Simulation summary

## MgZnSn₂As₄ [I-4], +2% biaxial strain parallel to (100), zero out-of-plane strain
DFT (LDA) results
computed energy gap: 0.00 eV

## TaTiGeSi₃ [C2]
DFT (r2SCAN) results
computed energy gap: 0.00 eV

## ordered Mg₂Sn₀.₇₅Ge₀.₂₅ [Pm-3m]
WC results
remark: doubtful: the gap is so narrow that the bands may be crossed or inverted
computed energy gap: 0.04 eV

## NbNi₅ [Cmmm]
hybrid DFT (HSE06) results
computed energy gap: 0.00 eV